Simulation summary

Task: estimate the r2SCAN result for Tl4Bi (P-3m1, No. 164).
Answer: lowest optical phonon at the zone centre (negative if imaginary) 18.93 cm⁻¹

Task: estimate the HSE06 result for B3PAsSb (Cm, No. 8).
Answer: theoretical band gap 1.30 eV

Task: estimate the PBEsol result for In2AlGaSe4 (C2, No. 5).
Answer: shear modulus (Hill average) 6.69 GPa, Young's modulus (Hill average) 16.13 GPa, Poisson's ratio (Hill average) 0.205, longitudinal speed of sound in a polycrystal 1.924 km/s and transverse speed of sound in a polycrystal 1.172 km/s

Task: estimate the HSE06 result for TiAg (Pmma, No. 51) (+2.4% equibiaxial strain in (010), other strain components zero) (remark: without LO-TO splitting).
Answer: highest zone-center phonon frequency 194 cm-1

Task: estimate the r2SCAN result for In2GaNSb2 (P-4m2, No. 115).
Answer: density of states within about 0.4 eV of the Fermi level 0.221 states/eV per atom

Q: What does HISS give for La5ScIn2N2 (I4/mmm, No. 139) (remark: without LO-TO splitting)?
A: The highest zone-center phonon frequency is 431 cm-1.

Task: estimate the TPSS result for Hf2N2Te (Immm, No. 71) (remark: doubtful).
Answer: mean electron effective mass 0.35 m_e

Q: What does PBEsol give for Ti2VB6 (P6/mmm)?
A: The phonon-limited resistivity at 300 K is 6.3 μΩ cm.

Task: estimate the AM05 result for CdZn3Sn2O8 (R-3m, No. 166).
Answer: theoretical smallest direct gap 0.389 eV

Task: estimate the r2SCAN result for Ta2WTi (Fm-3m) (on the lattice of Ta2WRu) (remark: doubtful).
Answer: mean Fermi velocity 4.960 10⁵ m/s

Q: What does r2SCAN give for InGa3P3Bi (R3m)?
A: The density is 5.361 g/cm³, the mean distance to the nearest neighbour is 2.430 Å, the lattice constant a is 3.776 Å, the lattice constant c is 47.09 Å and the mean distance from the Bi site to its 4 nearest neighbours is 3.502 Å.

Task: estimate the PBEsol result for Al4SiC4 (P63mc) (+3% uniaxial strain along [1-100]).
Answer: energy relative to the unstrained cell 9.568 meV/atom and uniaxial stress, positive in tension 9.003 GPa